Calculated properties

Task: estimate the DFT-PBEsol result for ScHf4Zn5 [#123].
Answer: density of states within about 0.2 eV of the Fermi level 0.525 states/eV per atom, shear modulus (Hill average) 50.80 GPa, Young's modulus (Hill average) 133.1 GPa, elastic constant C11 149.2 GPa, elastic constant C12 98.88 GPa and elastic constant C13 101.8 GPa